Simulation summary

crystal & space group & functional & result \\
\hline
Tl4SClF & P2_1/m & r2SCAN+rVV10 & NN Tl–F separation 2.47 Å; NN Tl–S separation 2.82 Å; NN Tl–Cl separation 3.15 Å \\
CaRhGa & Pnma & r2SCAN & optical reflectivity R at 450 nm 49 %; optical reflectivity R at 550 nm 55 %; optical reflectivity R at 633 nm 58 %; optical reflectivity R at 650 nm 57 % \\
Na4CoO3 & Cc & r2SCAN+U & modulus of elasticity in shear 22.0 GPa; Young's modulus (Y) 57.9 GPa; lateral contraction ratio ν 0.31; ρ_calc 2.85 g/cm³; B 51.0 GPa; universal anisotropy index (5G_V/G_R + K_V/K_R − 6) 0.42 \\
KMgMnCl5 & C2/c & r2SCAN+U+rVV10 & energy above the hull (EAH) 52 meV atom⁻¹; ρ_calc 2.37 g/cm³ \\
Ca2Zr7O16 & R-3 & r2SCAN & Zr 4d electron count per atom (filled states) 1.7; normalized first moment of the occupied Zr 4d projected density of states about the VBM -3.21 eV; O 2p electron count per atom (filled states) 5.0; normalized first moment of the occupied O 2p projected density of states about the VBM -2.14 eV \\
CuAuCl4 & C2/c & r2SCAN+rVV10 shifted to the HSE06 gap & refractive index n for 589 nm light polarised at 29° to the c axis 1.12; principal refractive index at 589 nm (28° from a) 1.77; b-axis refractive index at 589 nm 0.70 \\
Na10Mn2O9 & P-1 & r2SCAN+U & Bader volume averaged over Na sites 9.4 Å^3; Bader volume averaged over Mn sites 9.3 Å^3; Bader volume averaged over O sites 20.7 Å^3 \\
C8H20AlNO & P-1 & r2SCAN+rVV10 shifted to the HSE06 gap & static index of refraction (electronic only) 1.57; electronic part of the relative permittivity (ε_el) 2.46; index of refraction n for 589 nm light 1.58; static electronic birefringence 0.024; optical birefringence at 589 nm 0.025; constringence 62 \\
Sr2ScAlS5 & Cmc2_1 & r2SCAN & Sc 3d electron count per atom (filled states) 1.6; Al 3p electron count per atom (filled states) 1.7; S 3p electron count per atom (filled states) 5.1; normalized first moment of the occupied S 3p projected density of states about the VBM -1.74 eV \\
GdYCBr2 & P3m1 & r2SCAN with spin–orbit coupling & spin part of the magnetisation 0.68 T \\
K2Na2Gd4Nb2O13 & C2/c & r2SCAN & largest sphere-integrated spin magnetisation 6.87 μB; altermagnetic stabilisation energy, min E_other − min E_AM -0.3 meV per magnetic atom \\
Rb2K2BeAs2 & R-3m & r2SCAN+rVV10 & effective mass of conduction electrons within the a–b plane 0.29 m_e; c-axis electron effective mass 0.30 m_e \\